Computed values

At the DFT-r2SCAN level, the (110) facet of Ta2NbRu [Fm-3m, #225] (9.0 Å thick film) shows an average DOS within approximately ±0.2 eV of the Fermi level of 0.899 states/eV per atom. At the LDA (VWN) level, the (110) surface of Ni5As [C2/m] (4.1 Å film) shows an average DOS within approximately ±0.2 eV of the Fermi level of 1.936 states/eV per atom.